First-principles data

## MgZnZrO4 (Imma), (110) surface, ending in half a plane of Zn over MgZrO4, from the bulk band edges
HSE06 results
ionisation energy: 6.67 eV

## PdSeO₃ (C2/m, #12), interstitial H atom (Hᵢ), chemical potentials set by the host's decomposition products
r2SCAN+rVV10 with HSE06 band edges results
remark: further charges may be stable
formation energy in the +1 charge state with the Fermi level at the valence band maximum: -0.03 eV
formation energy in the -1 charge state with the Fermi level at the valence band maximum: 4.04 eV

## Sr₂ZnO₃ (Pnma, #62), vacant O site (Va_O), 4c (0.17, 0.25, 0.77)
DD-RSH-CAM results
remark: further charges may be stable
double donor level (+/2+) above Ev: 3.62 eV
double donor level (+/2+) below Ec: 2.16 eV
donor level (0/+) above Ev: 4.12 eV
donor level (0/+) below Ec: 1.66 eV

## BaYCuSe3 (Cmcm), N on Se's site, site 4c at 0 0.93 0.25
DD-RSH-CAM results
remark: further charges may be stable
acceptor level (−/0) above Ev: 0.64 eV
acceptor level (−/0) below Ec: 1.52 eV

## GaAl₂N₃ (Cc, #9), vacant Al site (Va_Al), at (0, 0.25, 0.5) on Wyckoff site 4a, growth optimized to form this defect
r2SCAN with HSE06 band edges results
formation energy in the +2 charge state with the Fermi level at the valence band maximum: 5.72 eV
formation energy in the -2 charge state with the Fermi level at the valence band maximum: 11.99 eV
formation energy in the -3 charge state with the Fermi level at the valence band maximum: 15.38 eV

## YSeF (P21/m), Eu on Y's site, site 2e at 0.54 0.25 0.37
r2SCAN with HSE06 band edges results
unpaired electron number in the q = 0 state: 6
unpaired electron number in the q = -1 state: 7

## (101̄0) Sr₄OCl₆ surface (P6₃mc, #186), terminated by Cl over 2 Cl
r2SCAN+rVV10 results
energy of the lowest unoccupied surface state below the CBM: 0.11 eV
direction-averaged surface stress (tensile positive): 0.1 N/m

## (210) ordered Mg₀.₇₅Hg₀.₂₅Se surface (P4̄3m, #215), terminated by Hg (out of MgHg) over Se, half a layer of Mg and Se, from the bulk band edges
HSE06 results
ionisation energy: 6.40 eV